| compound | symmetry | system | functional | remark | shortest distance from Ti to its first shell of neighbours [Å] | longest distance from Ti to its first shell of neighbours [Å] |
|---|---|---|---|---|---|---|
| titanium telluride (Ti₃Te₄) | C2/m | - | DFT (r2SCAN) | - | 2.710 | 3.464 |
| zirconium tungsten titanium carbide (ZrW₂TiC₄) | C2/m | - | DFT (r2SCAN) | - | 2.186 | 2.248 |
| tetragonal BaTiO3 | P4mm | +2.4% uniaxial strain along [110] | DFT (PBEsol) | doubtful | 1.860 | 2.128 |
| hafnium titanium bromide (HfTiBr₆) | P3̄1m | - | r²SCAN+D3(BJ) | doubtful: the cell's symmetry or starting geometry may have kept it from a lower structure | 2.603 | 2.603 |
| TiNiAl6 | C2/m | - | DFT (r2SCAN) | - | 2.723 | 2.832 |
| TiTeSe2 | Pm | - | r²SCAN+D3(BJ) | - | 2.586 | 3.049 |
| vanadium titanium niobium sulfide (VTiNbS₆) | Cm | - | rev-vdW-DF2 | - | 2.410 | 2.484 |
| hafnium titanium palladium phosphide (Hf₂TiPd₄P₄) | Pm | - | DFT (r2SCAN) | - | 2.454 | 3.049 |